First-principles data

RPBE gives one adsorbed magnesium atom at a step with a triangular microfacet (B type) on the (111) surface of platinum (remark: the same calculation in r2SCAN+rVV10 missed its lab check on barriers; the program warned about an electronic state) a hopping barrier along the step's foot of 0.210 eV, a barrier for descending the step by a hop, from its upper edge of 0.427 eV, a barrier for descending the step by exchange, from its upper edge of 0.673 eV and a Ehrlich-Schwoebel barrier by exchange (descent saddle less terrace saddle) of 0.621 eV.

binary-encounter-Bethe (BEB) theory on Hartree-Fock orbitals with an ωB97M-V threshold predicts that gaseous Nb(NMe2)4 (name: tetrakis(dimethylamido)niobium) (remark: not checked against measurements) has a total electron-impact ionization cross section at 8 eV of 0.383 Å², a total electron-impact ionization cross section at 10 eV of 1.17 Å², a total electron-impact ionization cross section at 12 eV of 2.52 Å², a total electron-impact ionization cross section at 15 eV of 5.48 Å² and a total electron-impact ionization cross section at 20 eV of 12.9 Å².

r²SCAN with semicore states gives an In atom (bonded to 6 O at 2.13 to 2.25 Å) (the higher in coupling of 2 such) in a-In-Ga-O (cation ratio In:Ga = 2:1) (defect-free, quenched sample 4) (remark: such values missed their lab check, which had only other elements; a learned potential made the glass; the sign means little, as η is near 1) a quadrupole coupling C_Q of ¹¹⁵In of -76 MHz.

transition-state theory on PBEsol gives a single Al adatom on Ti(0001) under 1.5% of biaxial tension (remark: not checked against measurements; only a scale, as the barrier is under 3 kT) a rate per path of hopping in the easiest direction (25 °C) of 3e+11 s⁻¹, a rate per path of hopping in the easiest direction (100 °C) of 5.2e+11 s⁻¹, a rate per path of hopping in the easiest direction (250 °C) of 9.6e+11 s⁻¹ and a rate per path of hopping in the easiest direction (400 °C) of 1.4e+12 s⁻¹.

ωB97X-D3(BJ) gives the transition state of the gas-phase ligand exchange Cu(acac)2 + Al(CH3)3 → Cu(acac)(CH3) + Al(acac)(CH3)2 (doublet path; acac: acetylacetonate) a Cu-O distance (breaking bond) of 2.00 Å, a Cu-O Mayer bond order (breaking bond) of 0.76, a Al-C distance (breaking bond) of 2.37 Å, a Al-C Mayer bond order (breaking bond) of 0.40, a Cu-C distance (forming bond) of 2.05 Å and a Cu-C Mayer bond order (forming bond) of 0.80.

r2SCAN meta-GGA gives the antipolar Pbca phase of ZrO2 with Y substituted on 12.5% of the cation sites and 3.12% of the O sites vacant for charge compensation (clamped to the polar phase's (111) plane at -2% biaxial strain, in its own lowest orientation, one quasi-random Zr28Y4O62 cell) (remark: not checked against measurements) a shortest edge of the pseudocubic cell of 5.091 Å, a middle edge of the pseudocubic cell of 5.130 Å and a longest edge of the pseudocubic cell of 5.221 Å.

binary-encounter-Bethe (BEB) theory on G0W0 levels//ωB97X-D3(BJ) predicts that gaseous InH3(NHMe2) (name: (dimethylamine)trihydridoindium) (remark: this method missed its lab check) has a peak total electron-impact ionization cross section of 14.4 Å².

LAK ΔSCF on r²SCAN geometries predicts that the metal atom (of those within 4 Å) whose 1s level changes most at interstitial H (charge +1) in amorphous InGaZnO4 (cooled at 3 K/ps) (remark: not checked against measurements; a learned potential made the glass; without the cell's charged background, about 0.2 eV higher per unit of positive charge; some sites include a lasting rearrangement of the glass) has a core-level Ga 2p binding-energy shift (relative to its element's mean in the defect-free film, mean over 8 sites where that is Ga) of 0.03 eV, a core-level Ga 2p binding-energy shift (relative to its element's mean in the defect-free film, lowest of 8 sites where that is Ga) of -0.55 eV, a core-level Ga 2p binding-energy shift (relative to its element's mean in the defect-free film, highest of 8 sites where that is Ga) of 0.49 eV, a core-level In 3d binding-energy shift (relative to its element's mean in the defect-free film, mean over 18 sites where that is In) of 0.21 eV, a core-level In 3d binding-energy shift (relative to its element's mean in the defect-free film, lowest of 18 sites where that is In) of -0.12 eV and a core-level In 3d binding-energy shift (relative to its element's mean in the defect-free film, highest of 18 sites where that is In) of 0.63 eV.

GGA-PBEsol gives amorphous Ni36Al54O10 (a-Ni36Al54O10) (melt-quenched) (remark: its elements have begun to separate, so it may depend on the cell's size; a learned potential made the glass) a typical distance from O to the nearest O of 2.60 Å, a typical distance from O to the nearest Ni of 3.23 Å, a typical distance from O to the nearest Al of 1.78 Å, a typical distance from Ni to the nearest Ni of 2.51 Å, a typical distance from Ni to the nearest Al of 2.34 Å and a typical distance from Al to the nearest Al of 2.67 Å.

DD-PBE0 on HSE06 geometries predicts that the Ge-Ge pair (GeZr–GeZr) in monoclinic ZrO2 (P21/c) (charge -1, spin 1/2, about C1 symmetry, nucleus: O with 3 Zr at 2.13 to 2.18 Å, 2.54 Å from the atom with the most spin) (remark: this charge is never the stable one) has an isotropic ¹⁷O hyperfine coupling a of -71.0 MHz, an axial ¹⁷O hyperfine coupling b (A∥ = a + 2b) of -12.9 MHz, a quadrupole coupling eQVzz/h of ¹⁷O of -0.62 MHz and a net spin on the atom (in its Voronoi cell) of 0.093 electrons.

PBEsol ΔSCF on r²SCAN+rVV10 geometries predicts that a Xe atom (no bond to the surface) of reacted XeF2 (split into Xe (with no bond to the surface) and 2 × F (on Al)) on uncovered (111) face of aluminum (coverage 0.91 per nm²) (remark: its lab check passed, but had no case like this; other products may be lower) has a core-level Xe 3d5/2 binding energy (from the Fermi level, calibrated to one measured line) of 670.23 eV.

r²SCAN+rVV10 gives the band of the rock of CH3 bonded to O (6 modes per cell) at the reacting site before the step O-Hf(OMe)3* → O-HfH(OMe)2* + H2C=O (earlier: Hf(OMe)4 monomer binds at O-H and loses OMe as MeOH) on (101) surface of α-cristobalite SiO2 with 4.9 Q³ silanols/nm² (1.6 nm² cell) (remark: such values missed their lab check in r2SCAN+rVV10) a harmonic wavenumber (intensity-weighted mean) of 1180 cm-1 and a harmonic wavenumber with D in place of H of 913 cm-1.

r²SCAN+rVV10 gives an F atom (bonded to C of the surface) of reacted XeF2 (split into Xe (with no bond to the surface), CH3F (with CH3 from the slab, with no bond to the surface) and F (on Si)) on (111) face of silicon in which each topmost atom carries one CH3 (coverage 0.87 per nm²) (remark: other products may be lower) a bond length F-C (to the surface) of 1.39 Å and a height above the adsorbate-free surface's top heavy atom of 2.6 Å.

LAK with a full core hole on r²SCAN geometries gives an O atom (of a hydroxyl; neighbours In at 2.25 Å (which has 5 O), In at 2.29 Å (6 O), In at 2.32 Å (6 O); H at 0.971 Å; 0.97 Å from the defect) at interstitial H (charge +1; as a hydroxyl; nearest metals Zn at 2.4 Å, In at 2.6 Å, Zn at 2.8 Å, In at 2.9 Å and In at 2.9 Å) in a-In-Zn-O (cation ratio In:Zn = 2:1) (remark: such values missed their lab check; a learned potential made the glass) a shift of the onset of the O K-edge absorption (relative to the same atom without the defect) of 2.27 eV and a shift of the centroid of the O K-edge absorption (relative to the same atom without the defect) of 1.22 eV.

transition-state theory on r²SCAN+rVV10 gives an adsorbed Cu monomer on Ag(111) stretched biaxially by 1.5% (remark: not checked against measurements) a rate per path of hopping in the easiest direction (25 °C) of 7.9e+10 s⁻¹.

rev-vdW-DF2//r²SCAN+rVV10 predicts that the etch step F(g) → F (on the site's own Ge), with none of the surface's bonds parted (the first reaction of F• near the Ge-Ge back bond of (*Ge)3GeCl) on Ge(111) with a single chlorine atom chemisorbed on each first-layer germanium atom (1.25 nm² cell) (remark: not checked against measurements; a state is metallic, and so sensitive to the k-mesh) has a reaction energy (from the separated reactants to the product) of -2.98 eV.

rev-vdW-DF2//r²SCAN+rVV10 gives the reaction SiHCl(g) → SiHCl* (addition to dangling bonds; one Si atom bonds to the bare site) at a bare Si atom on 3C-SiC(001)-2×1, otherwise covered with H (a neighbouring Si bears H, 1.52 nm² cell) (remark: not checked against measurements) a reaction energy (from the separated reactants to the product) of -2.09 eV.

DD-PBE0 on HSE06 geometries predicts that As on N's site next to interstitial F in wurtzite GaN (P63mc) (charge 0, spin 1/2, about Cs symmetry, nucleus: Ga with 3 N at 1.90 to 1.92 Å and 1 As at 2.31 Å, 2.31 Å from the atom with the most spin) (remark: this charge is never the stable one; the isotropic part lacks core polarization) has an isotropic ⁶⁹Ga hyperfine coupling a of 78.8 MHz and an axial ⁶⁹Ga hyperfine coupling b (A∥ = a + 2b) of 54.7 MHz.

r²SCAN on r²SCAN+rVV10 geometries gives an O atom (bonded to C; one of 3 alike) of intact adsorbed W(CO)6 on uncovered (0001) face of cobalt (coverage 1.19 per nm²) (remark: at best metastable, as a reacted form is lower) a Bader charge of O (ground state) of -1.12 e.

harmonic transition-state theory on r²SCAN+rVV10//rev-vdW-DF2 gives the reaction CHCCCHO* → CHCCCH* + O* on Ir(100) (remark: the same calculation in rev-vdW-DF2 missed its lab check on barriers) a log10 of the forward rate constant in s⁻¹ (200 °C) of 1.2, a log10 of the forward rate constant in s⁻¹ (300 °C) of 3.2, a log10 of the forward rate constant in s⁻¹ (400 °C) of 4.7 and a log10 of the backward rate constant in s⁻¹ (300 °C, per site at unit coverages) of -0.6.

PBEsol on r²SCAN geometries gives Pd impurity in C1 Zr1 (Fm-3m) (rich limits set by the pure elements or spontaneous vacancies, ignoring other compounds) (remark: the same calculation in r2SCAN missed its lab check) an equilibrium activation energy of diffusion by C vacancies, from its most stable site (Zr-rich) of 2.86 eV and an equilibrium activation energy of diffusion by C vacancies, from its most stable site (C-rich) of 3.83 eV.

RPBE//rev-vdW-DF2 predicts that the reaction Ru(Me-amd)2(CO)2* → Ru(Me-amd)(CO)2* + Me-amd* on Ru(0001) precovered with 10.1 H per nm² (1.59 nm² cell, Me-amd: N,N'-dimethylacetamidinate) (remark: the search may have missed a lower arrangement of the layer; the reactant is unbound in this method, so this means little) has an activation barrier from the adsorbed reactant of 0.13 eV.

TASK predicts that Pt on Si's site near the interface of SiO2 on Si0.75Ge0.25(001) strained to Si (3.4 Å into the Si0.75Ge0.25 from interface 1) (remark: one site in one model; one charge is only metastable) has a transition level above valence band of Si0.75Ge0.25 (+1/0) of -0.47 eV and a transition level above valence band of Si0.75Ge0.25 (-1/-2) of 0.96 eV.

r²SCAN+rVV10 predicts that the reaction H* + H* → H2(g) (recombinative desorption) at two neighbouring top atoms (Ga-H and Ga-H) on H-covered GaN(0001), with one Mg atom in the nearest like top site that isn't bonded to the site (H on three top atoms in four, 1.05 nm² cell) (remark: this method missed its lab check on barriers; a higher saddle may lie on the way; other bonds change too; the saddle covers only a later part of the step; the saddle covers only part of the step; the surface rearranged as it relaxed) has a reverse barrier (from the adsorbed products) of 0.80 eV.

r²SCAN on r²SCAN+rVV10 geometries gives a C atom (bonded to H and 2 O) of intact adsorbed HCOOH on hydroxylated (010) surface of β-Ga2O3 with OH densities of 5.8 nm⁻² (terminal) and 5.8 nm⁻² (bridging) (coverage 0.73 per nm²) (remark: partly dissociated, with a bond stretched by over 18%; at best metastable, as a reacted form is lower) a Bader charge of C (ground state) of 1.68 e.

HSE06-D3(BJ)//r²SCAN+rVV10 predicts that the etch step SF4(g) → F (on 2 Zn) + SF3 (on 1 O) (SF4 breaking its S-F bond) on adsorbate-free wurtzite-type ZnO(10-10) (1.34 nm² cell) (remark: not checked against measurements; a barrierless path may exist; the path starts from an adduct; the saddle covers only a later part of the step; the saddle covers only part of the step) has a reverse barrier of 0.07 eV.

PBE0-D3(BJ)/SMD//B3LYP-D4 gives the aqueous oxidation of the Si-B bond of SiH2(OH)-BH3⁻ (a cluster model of boron-doped silicon) by ClO⁻ (3 further explicit waters, etchant at 1 mol/L, one-step oxidation) (remark: this method missed its lab check; continuum solvation is poor at so high a charge) a Gibbs energy of the reactant complex relative to the separated reactants (25 °C) of 28.4 kJ/mol, a Gibbs energy of the transition state relative to the separated reactants (Si-O forms, B-O forms, Si-B breaks and O-Cl breaks, 25 °C) of 77.3 kJ/mol and a Gibbs energy of the product complex relative to the separated reactants (25 °C) of -427.8 kJ/mol.

r2SCAN meta-GGA predicts that Ir1 O2 (P42/mnm) (rutile-type structure, in tension along [001], other stresses relaxed) has a Young's modulus (at small strain) of 525 GPa.

transition-state theory on r²SCAN+rVV10 predicts that the reaction Si-C + HCl → Si-Cl + H-C of one molecule with one Si-C bond in amorphous SiCN:H with a hydrogen content of 21 at.% (simulation cell Si46N32C26H28) (at one 1.94 Å bond picked for a low transition state, with the attacked Si bonded to 2 N and 2 C, and the leaving C to 4 Si at angles of 85°, 91° and 134° to the bond) (remark: not checked against measurements; the glass is a bond-switching model; the highest of 2 saddles; a higher saddle may lie on the way; no tunnelling or back reaction) has a log10 of the prefactor in s⁻¹ (including the zero-point term, 25 °C) of 13.1, a log10 of the prefactor in s⁻¹ (including the zero-point term, 400 °C) of 12.8 and a log10 of the prefactor in s⁻¹ (including the zero-point term, 900 °C) of 12.7.

LC-ωPBE-D3(BJ)/SMD//B3LYP-D4 predicts that Si-F hydrolysis of Si(SiH3)3-F by H2O (halogen-etched Si cluster model, aqueous) (6 further explicit waters, in pure water, an alternative to the lowest path found, associative path) (remark: this method missed its lab check; rough, as a constrained structure stands in for a saddle) has a Gibbs energy barrier at 25 °C (largest rise from the reactants or any minimum reached first) of 60.5 kJ/mol.

r²SCAN with half a core hole gives an O atom (of a hydroxyl; neighbours Ga at 1.91 Å (which has 4 O), Ga at 1.97 Å (5 O); H at 0.999 Å; 1.0 Å from the defect) at interstitial H (charge +1; as a hydroxyl; nearest metals Ga at 2.3 Å, Ga at 2.4 Å, Ga at 2.5 Å, In at 3.1 Å and In at 3.2 Å) in a-In-Ga-O (cation ratio In:Ga = 1:5) (remark: such values missed their lab check; a learned potential made the glass) a shift of the onset of the O K-edge absorption (relative to the same atom without the defect) of 2.02 eV and a shift of the centroid of the O K-edge absorption (relative to the same atom without the defect) of 1.60 eV.

HSE06 on r²SCAN geometries predicts that a Zn atom (bonded to 4 O; 3.16 Å from the defect) at interstitial H (charge +1; as a hydroxyl; nearest metals Zn at 2.4 Å, Zn at 2.4 Å, Zn at 2.5 Å, Zn at 2.7 Å and In at 2.7 Å) in amorphous In-Ga-Zn-O (In:Ga:Zn = 1:1:4) (remark: such values missed their lab check; a learned potential made the glass) has a quadrupole coupling C_Q of ⁶⁷Zn of -26.5 MHz.